Calculations on a Zn atom (bonded to 4 O; to 3 O without the defect; 3.13 Å from the defect) at an O vacancy holding two H (charge +2; as one H on metal and a hydroxyl; the missing O was bonded to 1 In and 3 Zn; nearest metals Zn at 1.9 Å, Zn at 2.0 Å, Zn at 2.4 Å, In at 2.6 Å and Ga at 3.1 Å) in amorphous In-Ga-Zn oxide (In:Ga:Zn = 1:1:4) with HSE06 on r²SCAN geometries (remark: such values missed their lab check; a learned potential made the glass) yield a zinc-67 quadrupolar coupling C_Q of 31.5 MHz.
Calculations on a Zn atom (neighbours O at 1.92, 1.94 and 1.96 Å; H at 1.72 Å; nearest metal Zn at 2.87 Å; 1.72 Å from the defect) at an O vacancy holding one H (charge +1; as H on metal; the missing O was bonded to 2 In and 2 Zn; nearest metals Zn at 1.8 Å, Zn at 1.9 Å, In at 2.2 Å, In at 2.6 Å and Ga at 3.4 Å) in amorphous 2:1:2 indium-gallium-zinc oxide with HSE06 on r²SCAN geometries (remark: such values missed their lab check; a learned potential made the glass) yield a zinc-67 quadrupolar coupling C_Q of 21.4 MHz and a quadrupolar asymmetry parameter η_Q of 0.58.
With LAK on r²SCAN geometries, we obtain for a Zn atom (bonded to 3 O; to 4 O without the defect; 2.97 Å from the defect) at an O vacancy holding one H (charge -1; as H on metal; the missing O was bonded to 1 In, 1 Ga and 1 Zn; nearest metals Zn at 1.8 Å, In at 2.4 Å, Ga at 2.8 Å, In at 2.9 Å and Zn at 3.0 Å) in amorphous InGaZnO4 with a low mass density of 5.53 g cm⁻³ (remark: such values missed their lab check; a learned potential made the glass; metals trap two of the electrons, and in HSE06 such forms are almost never as stable as charge +1; includes a lasting rearrangement of the glass) a zinc-67 quadrupolar coupling C_Q of -10.6 MHz.
Calculations on a Zn atom (bonded to 4 O; 2.84 Å from the defect) at interstitial H (charge -1; as a hydroxyl; nearest metals In at 2.3 Å, Zn at 2.5 Å, In at 2.6 Å, Zn at 2.8 Å and In at 2.9 Å) in amorphous In-Ga-Zn oxide (In:Ga:Zn = 4:2:3) with HSE06 on r²SCAN geometries (remark: such values missed their lab check; a learned potential made the glass; metals trap two of the electrons, and in HSE06 such forms are almost never as stable as charge +1; includes a lasting rearrangement of the glass) yield a zinc-67 quadrupolar coupling C_Q of 29.1 MHz.
With r²SCAN, we obtain for a Zn atom (bonded to 4 O; 3.50 Å from the defect) at an O vacancy holding one H (charge +1; as H on metal; the missing O was bonded to 1 Ga and 3 Zn; nearest metals Zn at 1.7 Å, Zn at 1.8 Å, Zn at 2.6 Å, Ga at 3.2 Å and Ga at 3.2 Å) in non-crystalline Ga-Zn oxide of metal composition Ga:Zn = 1:1 (remark: such values missed their lab check; a learned potential made the glass; includes a lasting rearrangement of the glass) a zinc-67 quadrupolar coupling C_Q of 20.3 MHz and a quadrupolar asymmetry parameter η_Q of 0.43.
Calculations on a Zn atom (bonded to 5 O; 2.54 Å from the defect) at interstitial H (charge -1; as H on metal; nearest metals In at 1.8 Å, Zn at 2.2 Å, Zn at 2.5 Å, Zn at 3.2 Å and In at 3.3 Å) in amorphous 5:1:6 indium-gallium-zinc oxide with LAK on r²SCAN geometries (remark: such values missed their lab check; a learned potential made the glass; usually not the lowest form at this charge) yield a zinc-67 quadrupolar coupling C_Q of 15.5 MHz.
Calculations on a Zn atom (bonded to 4 O; to 5 O without the defect; 2.62 Å from the defect) at interstitial H (charge -1; as a hydroxyl; nearest metals Zn at 2.2 Å, In at 2.4 Å, Zn at 2.5 Å, In at 2.6 Å and Zn at 2.6 Å) in non-crystalline In-Zn oxide of metal composition In:Zn = 1:3 with HSE06 on r²SCAN geometries (remark: such values missed their lab check; a learned potential made the glass; it may ionize in a larger cell; metals trap two of the electrons, and in HSE06 such forms are almost never as stable as charge +1; includes a lasting rearrangement of the glass) yield a zinc-67 quadrupolar coupling C_Q of -11.3 MHz.
Calculations on a Zn atom (bonded to 4 O; 3.65 Å from the defect) at an O vacancy holding one H (charge +1; as H on metal; the missing O was bonded to 1 In and 2 Zn; nearest metals Zn at 1.9 Å, In at 2.1 Å, Zn at 2.4 Å, Zn at 3.0 Å and Zn at 3.0 Å) in amorphous In-Ga-Zn oxide (In:Ga:Zn = 1:3:6) with r²SCAN (remark: such values missed their lab check; a learned potential made the glass) yield a zinc-67 quadrupolar coupling C_Q of 24.8 MHz and a quadrupolar asymmetry parameter η_Q of 0.74.
Calculations on a Zn atom (bonded to 4 O; 3.11 Å from the defect) at an O vacancy holding one H (charge +1; as H on metal; the missing O was bonded to 2 Ga and 1 Zn; nearest metals Ga at 1.7 Å, Zn at 2.9 Å, Ga at 3.0 Å, Zn at 3.4 Å and Zn at 3.4 Å) in non-crystalline Ga-Zn oxide of metal composition Ga:Zn = 1:2 with HSE06 on r²SCAN geometries (remark: such values missed their lab check; a learned potential made the glass) yield a zinc-67 quadrupolar coupling C_Q of -19.1 MHz.
Calculations on a Zn atom (bonded to 4 O; 3.50 Å from the defect) at interstitial H (charge +1; as a hydroxyl; nearest metals Ga at 2.5 Å, Zn at 2.6 Å, Ga at 2.8 Å, Ga at 3.4 Å and Zn at 3.5 Å) in amorphous Ga-Zn oxide (Ga:Zn = 5:1) with r²SCAN (remark: such values missed their lab check; a learned potential made the glass; includes a lasting rearrangement of the glass) yield a zinc-67 quadrupolar coupling C_Q of 22.5 MHz and a quadrupolar asymmetry parameter η_Q of 0.88.
Calculations on a Zn atom (bonded to 4 O at 1.92 to 2.14 Å) in amorphous In-Ga-Zn oxide (In:Ga:Zn = 4:1:1) (defect-free, quenched sample 2) with r²SCAN with semicore states (remark: such values missed their lab check; a learned potential made the glass; the sign means little, as η is near 1) yield a zinc-67 quadrupolar coupling C_Q of 35.5 MHz.
With HSE06 on r²SCAN geometries, we obtain for a Zn atom (bonded to 3 O; to 4 O without the defect; 2.50 Å from the defect) at an O vacancy holding one H (charge +1; as H on metal; the missing O was bonded to 1 Ga and 2 Zn; nearest metals Ga at 1.8 Å, Zn at 2.0 Å, Zn at 2.5 Å, Zn at 3.5 Å and Zn at 3.7 Å) in amorphous 1:1:2 indium-gallium-zinc oxide (remark: such values missed their lab check; a learned potential made the glass) a zinc-67 quadrupolar coupling C_Q of 48.1 MHz.